DFT results

r2SCAN+rVV10 run on Si₂₈B₆P₄O₇₅ glass (a borophosphosilicate with Si, B and P in the atomic proportions 14:3:2), reaction Si-O + HBr → Si-Br + H-O of one molecule with one Si-O bond, reactant state with the molecule at the site, one scissile bond of 1.62 Å picked for a low-energy TS, attacked Si centre bearing 4 O, departing O bearing 2 Si at 137° to the scissile bond (remark: the glass is a bond-switching model) finished: leaving-group distance d(Si–O_lg) at the attacked Si = 1.62 Å, Si(attacked)–Br(molecule) distance = 4.43 Å, distance between the Br of the molecule and the transferred H = 1.43 Å, distance between the leaving O and the transferred H = 4.54 Å
r2SCAN+rVV10 run on amorphous SiOCN (hydrogen content 11 at.%, cell composition Si₄₀O₄₀N₁₈C₁₀H₁₄), reaction Si-O + HCl → Si-Cl + H-O of one molecule with one Si-O bond, once the molecule has reacted with one 1.62 Å bond chosen for a low TS, where the attacked Si had bonds to 3 O and 1 N, and the leaving O to 2 Si with a bond angle of 111° (remark: the glass is a bond-switching model; the attacked bond doesn't fully break) finished: leaving-group distance d(Si–O_lg) at the attacked Si = 1.83 Å, Si(attacked)–Cl(molecule) distance = 2.13 Å, distance between the Cl of the molecule and the transferred H = 2.46 Å, distance between the leaving O and the transferred H = 0.98 Å
r2SCAN+rVV10 run on fluorosilicate glass (SiOF) with 7% F (modelled as Si36F8O68), reaction Si-O + H2S → Si-SH + H-O of one molecule with one Si-O bond, at one 1.63 Å bond picked for a low transition state, with the attacked Si bonded to 4 O, and the leaving O to 2 Si at an angle of 132° to the bond, with the molecule beside it, before it reacts (remark: the glass is a bond-switching model) finished: leaving-group distance d(Si–O_lg) at the attacked Si = 1.63 Å, Si(attacked)–S(molecule) distance = 3.71 Å, distance between the S of the molecule and the transferred H = 1.34 Å, distance between the leaving O and the transferred H = 2.32 Å
r2SCAN+rVV10 run on organosilicate glass (SiCOH) with 25% of its bridges as Si-CH₂-Si (Si₃₂C₁₆O₄₈H₃₂ model), reaction Si-O + H2S → Si-SH + H-O of one molecule with one Si-O bond, for one 1.62 Å bond taken because it yields a low product, with the molecule placed alongside but not yet reacted, the attacked Si being bonded to 4 O and the leaving O to 2 Si at an angle of 131° to that bond (remark: the glass is a bond-switching model) finished: leaving-group distance d(Si–O_lg) at the attacked Si = 1.62 Å, Si(attacked)–S(molecule) distance = 5.34 Å, distance between the S of the molecule and the transferred H = 1.34 Å, distance between the leaving O and the transferred H = 5.14 Å
r2SCAN+rVV10 run on glassy La₂Si₂O₇, reaction Si-O + HBr → Si-Br + H-O of one molecule with one Si-O bond, TS for attack on Si with 4 O ligands, at one bond of length 1.66 Å selected for a low transition state, leaving O attached to 2 Si at 123° relative to the bond (remark: a learned potential made the glass; other bonds change too; the highest of 2 saddles) finished: leaving-group distance d(Si–O_lg) at the attacked Si = 1.99 Å, Si(attacked)–Br(molecule) distance = 2.61 Å, distance between the Br of the molecule and the transferred H = 2.17 Å, distance between the leaving O and the transferred H = 0.98 Å